{"compound": "SmSeCl", "space_group": "Pmmn", "method": "r2SCAN+rVV10", "effective hole mass for density of states calculations [m0]": 1.5, "effective density of states for holes at T = 300 K [cm⁻³]": 4.7e+19, "VB1–VB2 splitting [eV]": 0.01}
{"compound": "YbMnGe", "space_group": "Pnma", "method": "r²SCAN", "real part of the relative permittivity at 633 nm": 9.5, "imaginary relative permittivity (2nk) at 633 nm": 20}
{"compound": "VS2Br2", "space_group": "C2/m", "method": "r2SCAN+rVV10", "net magnetization [μB/atom]": 0.00}
{"compound": "LaRhBr", "space_group": "R-3m", "method": "r2SCAN+rVV10", "position of the reflectivity dip [nm]": 490, "reflectivity at the dip [%]": 44}